Calculated properties

PBE0-D3(BJ) predicts that the gas-phase reaction ZrPh4 → ZrPh3 + Ph has a length of the Zr-C bond to the dissociating ligand before dissociation of 2.208 Å, a summed Wiberg-Mayer bond order to the departing ligand of 0.84, a relaxed force constant of the bond that breaks of 187 N/m, a q_Bader(leaving ligand) in the reactant of -0.56 e and an electronic dissociation energy to frozen fragments of 383 kJ mol⁻¹. PBE0-D3(BJ) gives the gas-phase reaction ZrMe(OMe)3 → Zr(OMe)3 + Me a length of the Zr-C bond to the dissociating ligand before dissociation of 2.242 Å, a summed Wiberg-Mayer bond order to the departing ligand of 0.84, a relaxed force constant of the bond that breaks of 176 N/m, a q_Bader(leaving ligand) in the reactant of -0.57 e and an electronic dissociation energy to frozen fragments of 351 kJ mol⁻¹. PBE0-D3(BJ) predicts that the gas-phase reaction ZrPh(NMe2)3 → Zr(NMe2)3 + Ph has a length of the Zr-C bond to the dissociating ligand before dissociation of 2.270 Å, a summed Wiberg-Mayer bond order to the departing ligand of 0.73, a relaxed force constant of the bond that breaks of 170 N/m, a q_Bader(leaving ligand) in the reactant of -0.63 e and an electronic dissociation energy to frozen fragments of 381 kJ mol⁻¹. PBE0-D3(BJ) gives the gas-phase reaction ZrCpMe3 → ZrCpMe2 + Me a length of the Zr-C bond to the dissociating ligand before dissociation of 2.234 Å, a summed Wiberg-Mayer bond order to the departing ligand of 0.85, a relaxed force constant of the bond that breaks of 171 N/m, a q_Bader(leaving ligand) in the reactant of -0.57 e and an electronic dissociation energy to frozen fragments of 355 kJ mol⁻¹.